Calculated properties

When a (100)-oriented Mg2CdZnSe4 surface (I-42m, no. 121) (11.8 Å thick) is calculated with hybrid DFT (HSE06), the computed direct band gap is 1.570 eV. When the Ti_V defect in NiV2S4 (P-1, no. 2) (1/10 substitution) is calculated with r2SCAN+SOC, the average DOS within approximately ±0.4 eV of the Fermi level is 0.676 states/eV per atom. We ran HISS on a (110)-oriented Ti5Ni3 surface (P4/mmm, no. 123) (6.3 Å thick) and found that its average DOS within approximately ±0.2 eV of the Fermi level is 0.621 states/eV per atom. When the (110) surface of HfZrGa2 (I41md) (8.1 Å film) is calculated with DFT (PBEsol), the workfunction is 4.40 eV. We ran DFT (r2SCAN) on the Ni_Mg^× defect in MgNiSi (P4/nmm, no. 129) (48-site supercell) and found that its average DOS within approximately ±0.4 eV of the Fermi level is 0.523 states/eV per atom. We ran DFT (PBEsol) on Pb2SnSSe2 (P-3m1, no. 164) and found that its formation energy is -0.51 eV atom⁻¹. When the N_P^× defect (site 2 of 5) in Ga5AlNP5 (Pm, no. 6) (24-site supercell) is calculated with GW (G0W0@r2SCAN), the computed largest spacing between adjacent energy levels near the Fermi level is 1.060 eV and the computed HOMO-LUMO energy gap ΔEHL is 1.060 eV. When Cd3Zn13Au2Se12Te6 (Cm, no. 8) (middle pair) is calculated with hybrid DFT (HSE06) (remark: doubtful: it includes the strain energy of another functional's geometry), the energy change ΔE on forming the pair from isolated defects is -0.317 eV. We ran DFT (PBEsol) on the (100) surface of LiBaBi (P4/nmm) (10.0 Å film) and found that its valence band maximum below the vacuum level is 3.06 eV. When CsKMg2Sb2 (P4mm) is calculated with DFT (LDA), the directionally averaged hole effective mass (harmonic mean) is 0.483 mₑ. We ran HSE12s on the Os_Ru defect in pyrochlore Ca2Ru2O7 (1/8 substitution) and found that its maximum atom-resolved spin moment is 1.876 μB. When ordered Si1.25Ge1.75N4 (P1, no. 1) is calculated with DFT (r2SCAN), the unit cell dimension a is 5.810 Å, the unit cell dimension b is 7.995 Å and the unit-cell edge length c is 8.020 Å. When a (110)-oriented Nb5Mo4Co surface (P4/mmm, no. 123) (4.5 Å thick) is calculated with DFT (r2SCAN), the average nearest-neighbor distance is 2.538 Å, the film thickness t from the outermost nuclear positions is 2.110 Å and the minimum interatomic distance is 2.401 Å. When the V_Sn^× defect (site 3 of 3) in Sr2Ag3AlSn4 (P-4m2, no. 115) (30-site supercell) is calculated with r2SCAN+rVV10+SOC, the average DOS within approximately ±0.4 eV of the Fermi level is 0.261 states/eV per atom. We ran MACE-MPA-0 (machine-learned potential) on CaPbSn2Te3S (C2/m, no. 12) (remark: doubtful: the cell and its end members may not have kept one structure) and found that its ΔE_mix vs. Imma CaPbSn2Te4 and Imma CaPbSn2S4 is 50.97 meV atom⁻¹. We ran DFT (LDA) on the (100) surface of Ba2IrO4 (I4/mmm) (8.0 Å film) (remark: doubtful: it includes the strain energy of another functional's geometry) and found that its specific surface energy is 1.32 J m⁻². We ran DFT (LDA) on InGa3Se2S2 (P-3m1, no. 164) and found that its computed largest spacing between adjacent energy levels near the Fermi level is 0.731 eV and its computed HOMO-LUMO energy gap ΔEHL is 0.731 eV. When Ir2In5 (C2/c, no. 15) is calculated with r2SCAN+SOC (remark: doubtful: it includes the strain energy of another functional's geometry), the formation energy is -0.25 eV atom⁻¹. We ran HSE03 on La4Ag3Cu (P4/mmm, no. 123) and found that its computed bandgap is 0.00 eV. We ran HSE12+SOC on a (100)-oriented Li2TlAsS4 surface (I-42m, no. 121) (9.9 Å thick) and found that its computed bandgap is 3.07 eV. We ran TASK on Si substituting for P in AgZnPO4 (I-4) (1 in 5) and found that its total magnetic moment per cell is 0.999 μB and its maximum atom-resolved spin moment is 0.138 μB. We ran DFT (PBEsol) on the Pt_Fe defect (site 2 of 4) in Sc3Fe8Ga (R3m, no. 160) (Pt doping level: 4.17%) and found that its unit cell dimension a is 4.795 Å, its unit-cell edge length c is 23.80 Å, its mean dopant–neighbour distance over the 6 closest atoms is 2.517 Å and its volumetric strain based on volume per atom is 1.349 %. We ran hybrid DFT (HSE06) on the (010) surface of RuRh2Pt6 (C2/m) (3.9 Å film) and found that its computed bandgap is 0.00 eV. We ran rVV10 on a 2D slab of ordered Sb2S0.5Te2.5 (C2/m, no. 12) (2 layers thick) and found that its cleavage energy is 0.43 J m⁻².